Computed values

α-Al2O3, La_Al–C_O complex, charge -1, spin 1/2, about C1 symmetry, nucleus: O with 3 Al at 1.80 to 1.93 Å and 1 La at 2.19 Å, 4.26 Å from the atom with the most spin by HSE06 hybrid DFT => oxygen-17 hyperfine interaction tensor eigenvalue closest to zero -5.35 MHz, intermediate-magnitude principal value of the ¹⁷O hyperfine tensor -5.40 MHz, oxygen-17 hyperfine interaction tensor eigenvalue farthest from zero -12.8 MHz, core spin-polarisation contribution to A_iso(¹⁷O) 1.80 MHz
alpha-quartz GeO2 [P3121], vacancy of Ge next to a vacancy of O, charge +1, spin 1/2, about C1 symmetry, nucleus: O with 2 Ge at 1.74 to 1.75 Å, 2.87 Å from the atom with the most spin by HSE06 hybrid DFT => oxygen-17 hyperfine interaction tensor eigenvalue closest to zero -8.44 MHz, intermediate-magnitude principal value of the ¹⁷O hyperfine tensor -8.49 MHz, oxygen-17 hyperfine interaction tensor eigenvalue farthest from zero -16.4 MHz, core spin-polarisation contribution to A_iso(¹⁷O) 1.75 MHz
zircon-type HfSiO4, La_Hf–La_Hf complex, charge -1, spin 1/2, about C2h symmetry, nucleus: O with 1 Si at 1.62 Å, 1 Hf at 2.11 Å and 1 La at 2.45 Å, 2.98 Å from the atom with the most spin, mean of 4 alike by HSE06 hybrid DFT => oxygen-17 hyperfine interaction tensor eigenvalue closest to zero 1.09 MHz, intermediate-magnitude principal value of the ¹⁷O hyperfine tensor 1.11 MHz, oxygen-17 hyperfine interaction tensor eigenvalue farthest from zero -4.88 MHz, core spin-polarisation contribution to A_iso(¹⁷O) 1.51 MHz
baddeleyite-type HfO2, Ta_Hf–Sc_Hf complex, charge -1, spin 1/2, about C1 symmetry, nucleus: O with 1 Hf at 2.01 Å, 1 Ta at 2.02 Å and 1 Sc at 2.15 Å, 2.02 Å from the atom with the most spin by HSE06 hybrid DFT => oxygen-17 hyperfine interaction tensor eigenvalue closest to zero -2.91 MHz, intermediate-magnitude principal value of the ¹⁷O hyperfine tensor 8.24 MHz, oxygen-17 hyperfine interaction tensor eigenvalue farthest from zero 8.73 MHz, core spin-polarisation contribution to A_iso(¹⁷O) 1.04 MHz
baddeleyite (ZrO2), Ag_Zr, charge -2, spin 1/2, about C1 symmetry, nucleus: O with 4 Zr at 2.12 to 2.28 Å, 4.49 Å from the atom with the most spin by HSE06 hybrid DFT => oxygen-17 hyperfine interaction tensor eigenvalue closest to zero -1.98 MHz, intermediate-magnitude principal value of the ¹⁷O hyperfine tensor -2.03 MHz, oxygen-17 hyperfine interaction tensor eigenvalue farthest from zero -7.67 MHz, core spin-polarisation contribution to A_iso(¹⁷O) 1.45 MHz
monoclinic ZnGaInO4 [P2/m, no. 10], F_i–Li_Zn complex, Ga and Zn ordered in rows, charge -1, spin 1/2, about C1 symmetry, nucleus: O with 2 Ga at 1.82 to 2.14 Å and 1 Zn at 2.12 Å, with the most spin by HSE06 hybrid DFT => oxygen-17 hyperfine interaction tensor eigenvalue closest to zero 70.4 MHz, intermediate-magnitude principal value of the ¹⁷O hyperfine tensor 70.7 MHz, oxygen-17 hyperfine interaction tensor eigenvalue farthest from zero -267 MHz, core spin-polarisation contribution to A_iso(¹⁷O) 97.0 MHz
HfZrO4 [Pc], Cr on Hf's site, polar orthorhombic phase, Hf and Zr in alternate (001) planes, charge -2, spin 2, about C1 symmetry, nucleus: O with 2 Zr at 1.95 to 2.05 Å and 1 Cr at 2.28 Å, 2.28 Å from the atom with the most spin by HSE06 hybrid DFT => oxygen-17 hyperfine interaction tensor eigenvalue closest to zero -9.24 MHz, intermediate-magnitude principal value of the ¹⁷O hyperfine tensor -9.31 MHz, oxygen-17 hyperfine interaction tensor eigenvalue farthest from zero -12.8 MHz, core spin-polarisation contribution to A_iso(¹⁷O) 0.59 MHz
beta-Ga2O3, Li_Ga–Be_Ga complex, charge -2, spin 1/2, on the Ga site with 4 O at a mean 1.84 Å and the Ga site with 6 O at a mean 2.00 Å, about C1 symmetry, nucleus: O with 3 Ga at 1.86 to 1.95 Å, 2.67 Å from the atom with the most spin by HSE06 hybrid DFT => oxygen-17 hyperfine interaction tensor eigenvalue closest to zero -3.41 MHz, intermediate-magnitude principal value of the ¹⁷O hyperfine tensor -3.44 MHz, oxygen-17 hyperfine interaction tensor eigenvalue farthest from zero -34.8 MHz, core spin-polarisation contribution to A_iso(¹⁷O) 8.67 MHz